Computed values

| Crystal | Space group | Case | Method | Remark | Result |
|---|---|---|---|---|---|
| Sn6Au3Ni2Co | C2/m, No. 12 | (100) facet, slab thickness = 6.3 Å | HSE03 | doubtful | near-Fermi-level density of states (DOS, window half-width ≈ 0.2 eV) 0.617 states/eV per atom |
| GaZn4Ca5 | P4/mmm, No. 123 | (110) facet, slab thickness = 10.2 Å | DFT (LDA) | - | near-Fermi-level density of states (DOS, window half-width ≈ 0.2 eV) 0.742 states/eV per atom |
| dihafnium nitride (Hf2N) | P-3m1, No. 164 | (10-10) facet, slab thickness = 16.7 Å | DFT-PBEsol | - | near-Fermi-level density of states (DOS, window half-width ≈ 0.2 eV) 0.912 states/eV per atom |
| Au3Ge2 | P-1, No. 2 | - | r²SCAN-L | - | near-Fermi-level density of states (DOS, window half-width ≈ 0.2 eV) 0.339 states/eV per atom |
| ZnCuAuHf | F-43m, No. 216 | (110) facet, slab thickness = 8.9 Å | DFT-PBEsol | - | near-Fermi-level density of states (DOS, window half-width ≈ 0.2 eV) 0.557 states/eV per atom |
| MoNb2HfC4 | C2/m, No. 12 | - | r²SCAN+SOC | - | near-Fermi-level density of states (DOS, window half-width ≈ 0.2 eV) 0.405 states/eV per atom |
| Ta4NbIr5 | P4/mmm | - | OFR2 | - | near-Fermi-level density of states (DOS, window half-width ≈ 0.2 eV) 0.779 states/eV per atom |
| Al2RhLa | - | (001)-oriented film, ≈11-Å-thick layer with the outermost Al substituted by Sn, indices in the ordered crystal's lattice basis | DFT-r2SCAN | - | near-Fermi-level density of states (DOS, window half-width ≈ 0.2 eV) 0.655 states/eV per atom |
| erbium (Er) | P6_3/mmc, No. 194 | (0001) facet, slab thickness = 8.6 Å | DFT-PBEsol | doubtful | near-Fermi-level density of states (DOS, window half-width ≈ 0.2 eV) 8.487 states/eV per atom; spin polarization ratio near the Fermi energy -88.08 %; highest spin moment of any atom 2.225 μB |
| BaIr2In5 | Immm | (100) surface, 4.3 Å film | DFT-PBEsol | - | near-Fermi-level density of states (DOS, window half-width ≈ 0.2 eV) 0.552 states/eV per atom |
| Hf2CSn | R3m, No. 160 | (11-20) facet, slab thickness = 8.2 Å | DFT-PBEsol | - | near-Fermi-level density of states (DOS, window half-width ≈ 0.2 eV) 0.469 states/eV per atom |
| AlYSi | - | (110)-oriented film, ≈7-Å-thick layer with the outermost Al substituted by Cd, indices in the ordered crystal's lattice basis | DFT-PBEsol | - | near-Fermi-level density of states (DOS, window half-width ≈ 0.2 eV) 0.572 states/eV per atom |
| AlPtCa | - | (100)-oriented film, thickness ≈ 7 Å, Sn substituted for the outermost Al | DFT-r2SCAN | - | near-Fermi-level density of states (DOS, window half-width ≈ 0.2 eV) 0.446 states/eV per atom |
| AlGa3Zr3 | - | (100)-oriented film, ≈10-Å-thick layer with the outermost Al substituted by Ge, indices in the ordered crystal's lattice basis | DFT-PBEsol | - | near-Fermi-level density of states (DOS, window half-width ≈ 0.2 eV) 0.434 states/eV per atom |
| InAu8 | C2/m, No. 12 | (100) facet, slab thickness = 8.6 Å | DFT-r2SCAN | doubtful | near-Fermi-level density of states (DOS, window half-width ≈ 0.2 eV) 0.323 states/eV per atom |
| Zn3LaSi | I4mm, No. 107 | - | DFT-PBEsol | - | near-Fermi-level density of states (DOS, window half-width ≈ 0.2 eV) 0.279 states/eV per atom; arithmetic mean of the Voigt and Reuss shear moduli 57.26 GPa; VRH-averaged elastic modulus E 141.4 GPa; elastic constant C11 154.2 GPa; elastic constant C12 48.89 GPa; elastic constant C13 64.98 GPa |
| CuAg2Co2 | C2/m, No. 12 | (001) facet, slab thickness = 11.0 Å | HSE12s | - | near-Fermi-level density of states (DOS, window half-width ≈ 0.2 eV) 0.254 states/eV per atom; spin polarization ratio near the Fermi energy -7.88 %; highest spin moment of any atom 2.407 μB |
| CuRhMg4 | I422, No. 97 | (100) facet, slab thickness = 9.5 Å | WC | - | near-Fermi-level density of states (DOS, window half-width ≈ 0.2 eV) 0.394 states/eV per atom |
| InCu3Ag2 | Cm, No. 8 | (010) facet, slab thickness = 6.1 Å | DFT-PBEsol | - | near-Fermi-level density of states (DOS, window half-width ≈ 0.2 eV) 0.334 states/eV per atom |
| W2TaTi | F-43m, No. 216 | (110) facet, slab thickness = 9.0 Å | HSE12s+SOC | - | near-Fermi-level density of states (DOS, window half-width ≈ 0.2 eV) 1.020 states/eV per atom |
| Zn4La | Cmcm, No. 63 | (110) facet, slab thickness = 21.3 Å | DFT-r2SCAN | doubtful | near-Fermi-level density of states (DOS, window half-width ≈ 0.2 eV) 0.564 states/eV per atom |
| IrWO4 | Cmmm, No. 65 | (010) facet, slab thickness = 6.7 Å | DFT-r2SCAN | - | near-Fermi-level density of states (DOS, window half-width ≈ 0.2 eV) 0.684 states/eV per atom |
| Nb4B2SnS | P-6m2 | (11-20) surface, 8.2 Å film | r²SCAN+SOC | - | near-Fermi-level density of states (DOS, window half-width ≈ 0.2 eV) 0.563 states/eV per atom |
| Co4FeMn5 | P4/mmm, No. 123 | (110) facet, slab thickness = 7.9 Å | optPBE-vdW | - | near-Fermi-level density of states (DOS, window half-width ≈ 0.2 eV) 1.495 states/eV per atom; spin polarization ratio near the Fermi energy 17.27 %; highest spin moment of any atom 3.266 μB |